Calculated properties

DFT (LDA) predicts that ZrHfGeN in R3m (ε_[0001] = +1.5%, uniaxial) has an average DOS within approximately ±0.2 eV of the Fermi level of 0.395 states/eV per atom and a mean magnitude of the group velocity on the Fermi surface of 6.319 10⁵ m/s.
PET-OMat-S (machine-learned potential) gives Ti2NbN3 in P-3m1 a frequency of the lowest Γ-point optical mode (negative values denote imaginary frequencies) of 130.7 1/cm.
DFT (PBEsol) predicts that HgCdSe2 in P3m1 (sheared by +4.5% between the [1-100] and [0001] axes) has a strain energy of 2.104 meV/atom and a shear stress of 0.524 GPa.
PBE+D3(BJ) predicts that WMo4S10 in Cm ((100) biaxial strain, ε = +2%) has a hole conductivity effective mass (directional harmonic mean) of 0.679 m0, a strain energy of 6.889 meV/atom and a mean in-plane normal stress in the tension-positive convention of 3.258 GPa.